{"formula": "HgCd4Se2Te3", "sg": "No. 160", "xc": "Stillinger-Weber (force field)", "bulk modulus [GPa]": 46}
{"formula": "WRh2", "sg": "No. 71", "xc": "PBEsol", "bulk modulus [GPa]": 314}